{"compound": "SiHF(ads) → SiH(ads) + F(ads) on Si-terminated C54-phase TiSi₂(111)", "method": "RPBE//rev-vdW-DF2", "remark": "not checked against measurements", "ΔE_r (each adsorbed species calculated separately) [eV]": 0.29}
{"compound": "MoO₂Br₂ on β-Mo₂N(001) with both Mo and N atoms in the terminating layer", "method": "r²SCAN+rVV10//rev-vdW-DF2", "remark": "the same calculation in rev-vdW-DF2 missed its lab check on binding energies", "free energy of adsorption with harmonic vibrational contributions at 200 °C and 10 Pa [eV]": -4.63, "free energy of adsorption with harmonic vibrational contributions at 300 °C and 10 Pa [eV]": -4.33, "free energy of adsorption with harmonic vibrational contributions at 400 °C and 10 Pa [eV]": -4.03}